Computed values

Cu2In2S3Te (C2), I(S) defect (site 1 of 2), dopant: I, 8.33% by DFT-HSE06 -> theoretical width of the largest electronic gap close to E_F 0.736 eV, theoretical gap between the highest occupied and lowest unoccupied levels 0.000 eV
Sr3HfGe2O9 (P-3m1), Ga substituting for Ge, 1 in 6 by r²SCAN+D3(BJ)-ATM -> theoretical width of the largest electronic gap close to E_F 3.578 eV, theoretical gap between the highest occupied and lowest unoccupied levels 0.000 eV
Rb3VCO8 (Cm), neutral v(O) defect (site 5 of 6), cell size N_atoms = 26 by DFT-r2SCAN -> theoretical width of the largest electronic gap close to E_F 2.691 eV, theoretical gap between the highest occupied and lowest unoccupied levels 2.691 eV
Cd6Zn2SSe7 (P3m1) by DD-r²SCANH -> theoretical width of the largest electronic gap close to E_F 2.033 eV, theoretical gap between the highest occupied and lowest unoccupied levels 2.033 eV
ScInN2 (Pmmm), neutral Li(i) defect, cell size N_atoms = 24 by DFT-HSE06 -> theoretical width of the largest electronic gap close to E_F 2.043 eV, theoretical gap between the highest occupied and lowest unoccupied levels 0.000 eV
monoclinic In2Ge2O7, Au(In) defect, substituted fraction x = 1/6 by DFT-HSE06 -> theoretical width of the largest electronic gap close to E_F 2.049 eV, theoretical gap between the highest occupied and lowest unoccupied levels 2.049 eV [experiment: undoped In2Ge2O7 (C2/m): band gap = 4.43 eV]
ScAsS3 (Pnma), Bi(As) defect, substituted fraction x = 1/8 by HSE06+D3(BJ) -> theoretical width of the largest electronic gap close to E_F 1.411 eV, theoretical gap between the highest occupied and lowest unoccupied levels 1.411 eV
Ta2O5 (Cmmm), Sc(Ta) defect, substituted fraction x = 1/12 by r²SCANh (remark: doubtful: the moment doesn't fit the electron count, so bands are partly filled on this k-mesh) -> theoretical width of the largest electronic gap close to E_F 2.560 eV, theoretical gap between the highest occupied and lowest unoccupied levels 0.000 eV, net magnetic moment of the simulation cell (spin only) 1.25 μ_B, maximum spin magnetic moment on a single atom 0.519 μ_B [experiment: undoped Ta2O5 (phase not stated): band gap = 3.9 eV]
Sc7CoBr12 (R-3), Se substituting for Br (site 1 of 2), 8.33% Se by BEEF-vdW -> theoretical width of the largest electronic gap close to E_F 1.014 eV, theoretical gap between the highest occupied and lowest unoccupied levels 0.176 eV
ZnInGaSe3Te (P1), neutral Te(Se) defect (site 3 of 3), cell size N_atoms = 35 by HISS -> theoretical width of the largest electronic gap close to E_F 2.262 eV, theoretical gap between the highest occupied and lowest unoccupied levels 2.262 eV
Ag3SiF7 (Cm), Sb substituting for Si, 1 in 4 by DFT-HSE06 -> theoretical width of the largest electronic gap close to E_F 2.132 eV, theoretical gap between the highest occupied and lowest unoccupied levels 0.000 eV
AsS2, neutral V(S) defect (next to 2 As) in a sheet, cell size N_atoms = 30 by vdW-DF-C09 -> theoretical width of the largest electronic gap close to E_F 1.575 eV, theoretical gap between the highest occupied and lowest unoccupied levels 1.575 eV